Calculated properties

Q: What does HSE06+D3(BJ) give for Pb replacing Sb (Pb_Sb) (site 4 of 4) in Sb4Te3 (C2/m) (site fraction 1/24)?
A: The energy of substitution is -0.61 eV.

Task: estimate the hybrid DFT (HSE06) result for Nb replacing vanadium (Nb_V) in VIr2Co (P4/mmm) (site fraction 1/8) (remark: doubtful: it includes the strain energy of another functional's geometry).
Answer: energy of substitution -0.29 eV

Task: estimate the DFT-PBEsol result for vanadium replacing Ni in 2H-barium nickelate (P63/mmc) (site fraction 1/6).
Answer: energy of substitution -4.99 eV

Q: What does r²SCAN+D3(BJ)-ATM give for Cd replacing Mg (Cd_Mg) (14-fold site) in Mg4Zn3 (P6/mmm) (site fraction 1/24)?
A: The energy of substitution is 0.07 eV.

Q: What does HSE06+D3(BJ) give for Ga replacing Sn (Ga_Sn) in SnH2F2 (P21) (site fraction 1/6) (remark: doubtful: it includes the strain energy of another functional's geometry)?
A: The energy of substitution is 1.00 eV.

Q: What does DFT (r2SCAN) give for Au replacing Y (Au_Y) in Y2C3N6 (P-1) (site fraction 1/6)?
A: The energy of substitution is 10.09 eV.

Q: What does WC give for Y replacing Zr (Y_Zr) in c-zirconium(IV) nitride (site fraction 1/12) (remark: doubtful: it includes the strain energy of another functional's geometry)?
A: The energy of substitution is 1.29 eV.

Q: What does hybrid DFT (HSE06) give for Sn replacing Sb (Sn_Sb) in Cs2Ba3Cu2Sb2S10 (P-1) (site fraction 1/4) (remark: doubtful: it includes the strain energy of another functional's geometry)?
A: The energy of substitution is 0.64 eV.